Cu1 Ge2 Mn1 Sc1 (I-4m2, No. 119) was studied in PET-OMat-S (machine-learned potential), where its K0 equals 103 GPa.
Within PET-OMat-S (machine-learned potential), Mg6CuAg (I4/mmm) is found to have a K0 of 44 GPa.
Within PET-OMat-S (machine-learned potential), In7NAs6 (R3) is found to have a K0 of 53 GPa.
Within PBEsol, Ag2 S3 Sc2 Se1 (C2, No. 5) is found to have a K0 of 61 GPa.
Within PET-OMat-S (machine-learned potential), Ag1 Ni4 Sc1 (F-43m, No. 216) is found to have a K0 of 150 GPa.
Al1 Ga1 La1 (P-6m2, No. 187) was studied in HSE06, where its K0 equals 68 GPa.
AgTlS (P4/nmm) was studied in rev-vdW-DF2, where its K0 equals 36 GPa.
Within PET-OMAD-S (machine-learned potential), As2 Ba3 Cd3 H3 Sb1 (R3, No. 146) is found to have a K0 of 40 GPa.